compound  theory  E_bind of the complex [kJ mol⁻¹]  barrier to insertion [kJ mol⁻¹]  energy change of the reaction [kJ mol⁻¹]
CCl(OH) + H3Ge–PH2 insertion reaction  OrbMol (a learned potential, on PBE0 structures)  27.65  74.17  -168.47